Simulation summary

Q: What does r²SCAN+rVV10 give for the reaction C3H9OSi* + H2 → C3H10OSi + H* at a full inhibitor layer of (diethylamino)trimethylsilane (bound by SiMe3(NEt2) + H* → SiC3H9* + C4H11N; 2.7 per nm²) on amorphous Al2O3 film surface with an areal OH density of 7.2/nm² (1.11 nm² cell) (remark: one patch of a glass that a learned potential made; the slab has a lower form)?
A: The dTS(H–O) of the bond formed in the reaction is 1.17 Å, the dTS(H–Al) of the bond formed in the reaction is 1.78 Å, the H-H distance at the transition state, for a bond that the reaction breaks is 1.10 Å, the dTS(O–Al) of the bond cleaved in the reaction is 1.92 Å, the lower bound on the saddle-point imaginary frequency is 983 1/cm and the zero-point energy correction to the transition-state energy relative to the separated reactants is 0.15 eV.

Q: What does r²SCAN+rVV10 give for the reaction tBuCOOH → O2CtBu* + H* (by O-H scission, opening one of the surface's Si-O bonds; tBuCOOH = pivalic acid) on SiOCH, modeled as methylated amorphous SiO2 with 2.8 Si-CH3 and 1.4 OH per nm² (1.45 nm² cell) (remark: one patch of a glass that a learned potential made; the slab may have a lower form)?
A: The dTS(H–O) of the bond formed in the reaction is 1.04 Å, the dTS(O–Si) of the bond formed in the reaction is 1.75 Å, the dTS(O–H) of the bond cleaved in the reaction is 1.42 Å, the dTS(O–Si) of the bond cleaved in the reaction is 2.20 Å and the lower bound on the saddle-point imaginary frequency is 80 1/cm.

Q: What does r²SCAN+rVV10 give for the reaction BuSH → SBu* + H* (by S-H scission; BuSH = butanethiol) on amorphous HfO2 with 6.7 F per nm² (1.19 nm² cell) (remark: one patch of a glass that a learned potential made; the slab has a lower form)?
A: The dTS(H–O) of the bond formed in the reaction is 1.20 Å, the dTS(S–Hf) of the bond formed in the reaction is 2.69 Å, the dTS(S–H) of the bond cleaved in the reaction is 1.65 Å and the lower bound on the saddle-point imaginary frequency is 649 1/cm.